DFT results

the Langmuir–Hinshelwood step IrH(CO)₄* + O* → IrH(CO)₃* + CO₂* on the (111) surface of Ir precovered with 7.4 O per nm² (1.61 nm² surface supercell) was studied in harmonic transition-state theory on r2SCAN+rVV10//rev-vdW-DF2 (remark: the same calculation in rev-vdW-DF2 missed its lab check on clean surfaces' barriers; an adsorbed state may be short-lived; the barrier may be too low, as DFT didn't follow the whole path; DFT didn't follow the whole path; an earlier saddle may be higher; may be too fast, as any rise to the separated fragments isn't counted), where its log10 of the forward rate coefficient in s⁻¹ per surface site at 200 °C, for unit coverages of the reactants equals 5.8, its log10 of the forward rate coefficient in s⁻¹ per surface site at 300 °C, for unit coverages of the reactants equals 7.0 and its log10 of the forward rate coefficient in s⁻¹ per surface site at 400 °C, for unit coverages of the reactants equals 7.8.
Within harmonic transition-state theory on r2SCAN+rVV10//rev-vdW-DF2, the reaction Ru(acac)2(CO)₂* → Ru(acac)2(CO)* + CO* on Ru(101̄5) precovered with 8.9 H per nm² (1.69 nm² cell, acac: acetylacetonate) (remark: the same calculation in rev-vdW-DF2 missed its lab check on clean surfaces' barriers; may be too fast, as any rise to the separated fragments isn't counted) is found to have a log10 k_f(200 °C) in s⁻¹ of 12.4, a log10 k_f(300 °C) in s⁻¹ of 12.5 and a log10 k_f(400 °C) in s⁻¹ of 12.6.
the bond scission of adsorbed BHF₂ that gives BF₂* and H* on rhodium (100) was studied in harmonic transition-state theory on RPBE//rev-vdW-DF2 (remark: no saddle was found on the path), where its log10 k_f(200 °C) in s⁻¹ equals 13.0, its log10 k_f(300 °C) in s⁻¹ equals 13.1, its log10 k_f(400 °C) in s⁻¹ equals 13.1, its log10 of the backward rate constant in site⁻¹ s⁻¹ at 300 °C and unit coverages equals 7.9 and its log10 of the reaction probability per incident gas molecule at 300 °C equals -1.9.
Within harmonic transition-state theory on rev-vdW-DF2, the bond-breaking step HCOOH* → HCOO* + hydrogen adatom on molybdenum (110) with a preadsorbed CO density of 7.1 nm⁻² (1.12 nm² surface supercell) (remark: this method missed its lab check on clean surfaces' barriers; the layer rearranges into a higher form than its reference, and a lower one may exist) is found to have a log10 k_f(200 °C) in s⁻¹ of 8.1, a log10 k_f(300 °C) in s⁻¹ of 9.0, a log10 k_f(400 °C) in s⁻¹ of 9.6 and a log10 of the backward rate constant in site⁻¹ s⁻¹ at 300 °C and unit coverages of 1.0.